We ran DFT-r2SCAN on the (100) surface of NbPt3 (Pmmn) (9.1 Å film) and found that its D(E) averaged from about 0.2 eV below to about 0.2 eV above EF is 0.588 states/eV per atom. When Al2BPAs2 (P3m1) is calculated with DFT-r2SCAN, the c13 is 46.19 GPa, the c33 is 219.6 GPa, the c44 is 47.28 GPa, the ν_VRH is 0.257, the empirically estimated Vickers hardness is 7.729 GPa and the polycrystalline longitudinal elastic wave velocity vl is 6.634 km/s. We ran DFT-r2SCAN on Ba3Al2O6 (I4/mmm) and found that its volume is 14.8 Å^3/atom. When ZrTiSe4 (P2/m) is calculated with r²SCAN+D3(BJ), the lattice constant a is 6.088 Å, the length of lattice vector b is 3.670 Å, the c-axis lattice parameter is 6.359 Å and the lattice parameter β (conventional cell) is 90.05 °.